Relaxed structures from a DFT study of interstitial Mg in Al7BN8 (Cm)

They can include metastable forms and reference structures, such as a clean host or a free molecule. Learned potentials proposed many of the starting structures, and made any amorphous part.

A periodic cell (Al42B6MgN48, charge +2), relaxed in r2SCAN with forces of up to 0.14 eV/Å left:
97
Lattice="9.7657 0 0.0055 4.8829 -9.1373 0.0027 -0.0177 0 -10.5579" pbc="T T T"
N 8.077 -9.113 -10.478
Al 5.038 -6.105 -10.529
N 12.916 -6.105 -10.5
N 8.079 -3.098 -10.478
Al 9.938 -3.058 -10.504
Al 4.888 -3.028 -10.526
Al 0.006 -0.045 -10.529
Al 5.054 -0.014 -10.507
Al 12.432 -7.668 -9.655
Al 2.665 -4.542 -9.66
N 5.498 -7.663 -9.64
Al 7.339 -7.655 -9.635
Al 7.34 -4.557 -9.634
N 5.5 -4.546 -9.64
Al 7.403 -1.597 -9.585
Al 2.521 -1.477 -9.588
N 5.514 -1.536 -9.576
N 10.398 -1.536 -9.573
N 10.408 -7.395 -9.481
N 10.408 -4.815 -9.48
B 10.531 -6.104 -8.705
N 12.936 -7.836 -7.925
N 3.17 -4.376 -7.931
N 7.796 -7.753 -7.772
Al 5.014 -7.694 -7.843
Al 5.015 -4.516 -7.843
N 7.796 -4.458 -7.771
Al 4.949 -1.555 -7.799
Al 9.831 -1.518 -7.796
Al 9.612 -7.833 -7.735
Al 9.612 -4.378 -7.734
N 7.924 -1.738 -7.745
N 3.042 -1.337 -7.747
N 10.32 -6.105 -7.256
Mg 12.538 -6.106 -6.953
Al 2.523 -2.979 -6.95
N 5.423 -6.105 -6.944
Al 7.293 -6.107 -6.933
N 5.722 -3.03 -6.942
B 7.309 -3.028 -6.938
N 10.436 -3.024 -6.936
Al 7.407 -0.097 -6.947
N 0.84 -0.043 -6.945
B 2.425 -0.049 -6.941
N 5.554 -0.049 -6.939
N 7.895 -3.061 -5.362
N 3.013 -0.015 -5.365
N 8.02 -6.106 -5.245
Al 9.883 -6.105 -5.235
N 3.146 -3.053 -5.213
Al 5.022 -3.059 -5.194
Al 9.785 -3.024 -5.212
Al 0.139 -0.014 -5.198
Al 4.902 -0.049 -5.215
N 8.029 -0.021 -5.21
Al 4.92 -6.106 -5.128
N 12.844 -6.106 -4.986
N 10.398 -7.65 -4.369
N 10.399 -4.561 -4.369
Al 12.296 -7.688 -4.253
N 5.552 -7.63 -4.296
Al 7.408 -7.611 -4.332
N 5.551 -4.581 -4.297
Al 7.407 -4.602 -4.332
Al 2.53 -4.524 -4.259
Al 2.52 -1.56 -4.319
N 10.408 -1.557 -4.29
N 5.526 -1.516 -4.293
Al 7.404 -1.516 -4.317
Al 9.864 -7.627 -2.593
Al 9.864 -4.583 -2.593
Al 4.987 -7.663 -2.534
N 7.957 -7.493 -2.486
N 7.956 -4.72 -2.487
Al 4.988 -4.547 -2.535
N 3.071 -1.65 -2.48
Al 4.986 -1.545 -2.526
Al 9.869 -1.528 -2.524
N 7.955 -1.426 -2.478
N 12.832 -7.807 -2.428
N 3.069 -4.405 -2.434
N 10.616 -9.122 -1.686
N 5.724 -6.105 -1.727
B 7.335 -6.106 -1.737
N 10.474 -6.105 -1.748
Al 12.322 -6.106 -1.689
Al 7.43 -3.066 -1.664
N 10.616 -3.087 -1.686
B 2.507 -3.047 -1.688
N 5.592 -3.043 -1.657
N 0.708 -0.029 -1.66
Al 2.546 -0.009 -1.666
B 7.389 -0.03 -1.685
Al 9.659 -6.106 -0.171
N 7.843 -6.106 -0.1
N 2.988 -3.008 -0.118
N 7.871 -0.068 -0.114
